{"compound": "Ti5Co2AuC5", "space_group": "Pmma", "method": "PBEsol", "G-modulus [GPa]": 133, "modulus of elasticity in tension [GPa]": 333}
{"compound": "BaRh2SiS6", "space_group": "Cc", "method": "r²SCAN", "theoretical band gap [eV]": 1.58}
{"compound": "LiFe2Pd3Al6", "space_group": "C2/m", "method": "PBEsol+DMFT at 600 K with a fixed double counting, paramagnetic", "charge gap of the paramagnetic DMFT solution [eV]": 0.0, "largest instantaneous local magnetic moment along one axis from DMFT [μB]": 1.91, "max. long-lived local moment mz (DMFT, PM phase) [μB]": 1.27}
{"compound": "Cd2VO3(PO4)", "space_group": "P2_1", "method": "r²SCAN", "magnetization M [Bohr magnetons per atom]": 0.00}